First-principles data

RuIrCo2Zn12 (Fmm2); MACE-MPA-0 (machine-learned potential); ΔE$_f$: -0.1 eV per atom
VCs$_2$F$_4$ (#139); vdW-DF-C09 (remark: not the ground state; doubtful: it includes the strain energy of another functional's geometry); ΔE$_f$: -2.9 eV per atom
SmNi4Sn2 (I4/mcm); DFT (r2SCAN); ΔE$_f$: -0.3 eV per atom
Co$_5$GeSi$_4$ (#83); PET-OMat-S (machine-learned potential); ΔE$_f$: -0.3 eV per atom
CsNa2TaSe4 (I-42m); hybrid DFT (HSE06); ΔE$_f$: -1.2 eV per atom
Ta$_2$Ti$_3$Zr$_3$N$_2$ (#69); DFT (PBEsol); ΔE$_f$: -0.7 eV per atom
Ga$_2$Ti$_3$N (#213); r2SCAN+SOC; ΔE$_f$: -1.0 eV per atom
YAu2Ga2 (I4/mmm); DFT-LDA (remark: doubtful: it includes the strain energy of another functional's geometry); ΔE$_f$: -0.6 eV per atom
Cs4Li4Se3S (Cm); PET-MAD-S 1.6 (machine-learned potential); ΔE$_f$: -1.2 eV per atom
La$_4$SbSe$_2$S (#69); vdW-DF2 (remark: doubtful: it includes the strain energy of another functional's geometry); ΔE$_f$: -1.8 eV per atom
Rh$_3$W (#59); TM (remark: doubtful: it includes the strain energy of another functional's geometry); ΔE$_f$: -0.3 eV per atom
SnAg (#87); PET-OMat-S (machine-learned potential); ΔE$_f$: 0.0 eV per atom
SnSi8C (Cm); DFT (r2SCAN); ΔE$_f$: 0.2 eV per atom
NiZn$_2$MgO$_4$ (#65); DFT (PBEsol); ΔE$_f$: -1.5 eV per atom
CrMo$_5$Ti$_2$N$_8$ (#156); revTPSS (remark: doubtful: it includes the strain energy of another functional's geometry); ΔE$_f$: -0.7 eV per atom
Ga$_2$MgTe$_4$ (#166), two-dimensional structure, 1 layer thick; r2SCAN+rVV10 (remark: doubtful: it includes the strain energy of another functional's geometry); ΔE$_f$: -0.5 eV per atom
Be$_2$CdSe$_2$S (#9); hybrid DFT (HSE06); ΔE$_f$: -0.9 eV per atom
Ti$_2$Hf$_4$SiGe$_3$ (#38); DFT-LDA (remark: doubtful: it includes the strain energy of another functional's geometry); ΔE$_f$: -0.8 eV per atom
FePdCo$_3$ (#63); DFT-LDA (remark: doubtful: it includes the strain energy of another functional's geometry); ΔE$_f$: 0.1 eV per atom
Zn$_2$MoTi$_2$Zr (#65); SevenNet-0 (machine-learned potential); ΔE$_f$: -0.2 eV per atom
Al2 S1 Se1 Te1 (Cc, No. 9); PET-MAD-S 1.6 (machine-learned potential); ΔE$_f$: -0.9 eV per atom
In$_2$Cu$_6$Y$_6$Ge (#12); DFT (r2SCAN); ΔE$_f$: -0.5 eV per atom
MgSr$_3$C$_8$ (#8); PET-OMat-S (machine-learned potential); ΔE$_f$: 0.1 eV per atom
Cu2Al2S3Te (C2); PET-MAD-S 1.6 (machine-learned potential); ΔE$_f$: -0.8 eV per atom
Al$_5$InSb$_6$ (#6); DFT (r2SCAN); ΔE$_f$: -0.2 eV per atom
HfTaSe2Te2 (C2/m), sheet, 1 layer; SevenNet-0 (machine-learned potential) (remark: doubtful: it includes the strain energy of another functional's geometry); ΔE$_f$: -0.8 eV per atom
K4IBrCl2F4 (Amm2); PET-MAD-S 1.6 (machine-learned potential); ΔE$_f$: -2.1 eV per atom
Mg$_2$GeSiAs$_4$ (#82); hybrid DFT (HSE06); ΔE$_f$: -0.4 eV per atom
CuPdSr$_3$ (#11); hybrid DFT (HSE06) (remark: doubtful: it includes the strain energy of another functional's geometry); ΔE$_f$: -0.3 eV per atom
MoTa$_2$HfC$_3$ (#160); DFT (r2SCAN); ΔE$_f$: -0.6 eV per atom
V2CoNi5 (I4/mmm); DFT (r2SCAN) (remark: doubtful); ΔE$_f$: -0.1 eV per atom
PtLa$_2$Si (#11); DFT (r2SCAN); ΔE$_f$: -1.0 eV per atom